Calculated properties

- In2TeSe4 (I4/m): r2SCAN+rVV10 shifted to the HSE06 gap static index of refraction (electronic only) 3.06, high-frequency dielectric constant ε_∞ 9.39, n(589 nm) 3.72, long-wavelength birefringence 0.570, Δn(589 nm) 1.069, direct absorption onset at α = 1 μm⁻¹ 2.21 eV
- Na2BaBr4 (Cmcm): r2SCAN+rVV10 shifted to the HSE06 gap static index of refraction (electronic only) 1.76, high-frequency dielectric constant ε_∞ 3.08, n(589 nm) 1.79, long-wavelength birefringence 0.027, Δn(589 nm) 0.029, V_d 35
- RbAg(SeO4)2 (C2/m): r2SCAN shifted to the HSE06 gap static index of refraction (electronic only) 2.02, high-frequency dielectric constant ε_∞ 4.09, n(589 nm) 2.35, long-wavelength birefringence 0.451, Δn(589 nm) 0.902, direct absorption onset at α = 1 μm⁻¹ 2.18 eV
- Ca4Al6O13 (I-43m): r2SCAN shifted to the HSE06 gap static index of refraction (electronic only) 1.59, high-frequency dielectric constant ε_∞ 2.52, n(589 nm) 1.60, V_d 52, direct absorption onset at α = 1 μm⁻¹ 5.92 eV, computed absorption threshold measured from the band-gap energy 0.36 eV